First-principles data

1. ZnSiN₂ (P2₁/c), -0.5% equibiaxial strain in (001): DFT (PBE) distance from Zn to its farthest first-shell neighbor 2.113 Å, strain along the (001) plane normal 0.317 %